Calculated properties

| Compound | Symmetry | Case | Theory | Remark | Result |
|---|---|---|---|---|---|
| cubic Ti$_{3}$Mn$_{4}$Cr | Im$\bar{3}$m, No. 229 | - | optB88-vdW | - | DOS within ~0.4 eV of E$_{F}$ 0.798 states/eV per atom; spin polarisation in the vicinity of the Fermi level -20.51 %; largest atomic spin magnetic moment 0.544 μB |
| (010)-oriented orthorhombic Cu$_{7}$Zn$_{2}$Ga$_{2}$ surface | Imm2, No. 44 | t$_{film}$ = 16.2 Å | LDA | doubtful: it includes the strain energy of another functional's geometry | surface energy σ 1.88 J/m^2 |
| Mo2NbVSe8 | Pmm2 | - | MACE-MPA-0 (machine-learned potential) | doubtful: it includes the strain energy of another functional's geometry | mixing energy relative to MoVSe$_{4}$ and MoNbSe$_{4}$ in the Pmma structure 0.237 meV atom⁻¹ |
| tetragonal ThNAt | P4/nmm, No. 129 | 2D form, 3-layer | MS0 | - | VBM depth below vacuum 5.69 eV |
| ScTiIrNi | F-43m | - | GGA-PBEsol | - | DOS within ~0.2 eV of E$_{F}$ 0.868 states/eV per atom; average electron speed at the Fermi level 3.406 10⁵ m/s; Hill-averaged shear modulus G$_{H}$ 44.19 GPa; Young's modulus (Voigt–Reuss–Hill average) 122.3 GPa; stiffness matrix element C11 209.6 GPa; stiffness matrix element C12 159.5 GPa |
| triclinic Rb$_{5}$SrK$_{2}$Zn$_{4}$Ge$_{4}$ | P1, No. 1 | near configuration | PBEsol+D3(BJ) | - | largest atomic spin magnetic moment 0.000 μB |
| (010)-oriented monoclinic MoRuNi surface | P2$_{1}$/m, No. 11 | t$_{film}$ = 8.4 Å | GGA-PBEsol | - | electron work function 4.93 eV |
| eulytite (Bi$_{4}$Si$_{3}$O$_{12}$) | - | vanadium at the Si position, on 1 of 6 sublattice sites | r²SCAN | - | net spin magnetisation per cell 1 μB; largest atomic spin magnetic moment 0.754 μB |
| orthorhombic Sc$_{2}$MnRh$_{3}$ | Cmmm, No. 65 | - | r²SCAN+rVV10 | - | E$_{f}$ -0.91 eV per atom |
| hexagonal Ti$_{5}$Si$_{3}$ | - | - | MVS | - | DOS within ~0.4 eV of E$_{F}$ 0.650 states/eV per atom |
| (100)-oriented tetragonal BaRuRhP$_{2}$ surface | I$\bar{4}$m2, No. 119 | t$_{film}$ = 7.9 Å | HSE | doubtful: it includes the strain energy of another functional's geometry | surface energy σ 1.38 J/m^2 |
| MnFe2Ni | P3m1 | (11-20) surface, 3.7 Å film | r²SCAN | doubtful: the cells may differ in a second way, such as a distortion that only some of them made, so their differences needn't come from the stated change | electron work function 3.72 eV |
| monoclinic Na$_{4}$GaI$_{5}$ | C2/m, No. 12 | - | PET-OMat-S (machine-learned potential) | - | average volume per atom 35.4 Å³/atom |
| Fe6Ga2B | P31m | - | BEEF-vdW | - | DOS within ~0.4 eV of E$_{F}$ 0.694 states/eV per atom; spin polarisation in the vicinity of the Fermi level -46.35 %; largest atomic spin magnetic moment 2.439 μB |
| (100)-oriented orthorhombic PbHg$_{4}$Se$_{5}$ surface | Imm2, No. 44 | t$_{film}$ = 6.6 Å | LDA | doubtful: it includes the strain energy of another functional's geometry | surface energy σ 0.39 J/m^2 |
| A15 Nb$_{3}$Al | - | Li$_{\mathrm{Al}}$, 25% Li doping | OFR2 | - | DOS within ~0.4 eV of E$_{F}$ 1.267 states/eV per atom |
| monoclinic Sc$_{4}$Al$_{3}$N$_{7}$ | Cm, No. 8 | v$_{\mathrm{Sc}}$[0] (site 1 of 4), calculated in a cell of 42 atoms | r²SCAN+D3(BJ)-ATM | - | calculated widest gap in the density of states around E$_{F}$ 1.355 eV; calculated E$_{gap}$ (HOMO-LUMO) 0.000 eV |
| CaZn2Al2 | I4/mmm | neutral Ca-on-Al antisite, 25-atom cell, from the pure elements | optB88-vdW | doubtful: it includes the strain energy of another functional's geometry | formation enthalpy 1.50 eV |
| (11$\bar{2}$0)-oriented rhombohedral Sc$_{2}$BiS surface | R$\bar{3}$m, No. 166 | t$_{film}$ = 7.6 Å | HSE | - | DOS within ~0.2 eV of E$_{F}$ 0.415 states/eV per atom |
| Mo$_{2}$SSe$_{2}$Te | - | 2D form | mTASK | doubtful | VBM depth below vacuum 4.79 eV |
| Rb3HCl2 | - | (11-20) film, about 9 Å thick ({110} on the underlying cubic axes), with K for the outermost Rb | GAM | - | VBM depth below vacuum 3.81 eV |
| MgLaPd2Al | P4/nmm | (100) surface, 8.5 Å film | WC | - | DOS within ~0.2 eV of E$_{F}$ 0.621 states/eV per atom |
| MgAu2Ga | P63/mmc | In substituting for Ga, 1 in 8 | PET-MAD-S 1.6 (machine-learned potential) | - | substitutional energy 0.14 eV |
| monoclinic CaSb$_{2}$F$_{12}$ | C2, No. 5 | - | r²SCAN+D3(BJ) | - | E$_{f}$ -2.85 eV per atom |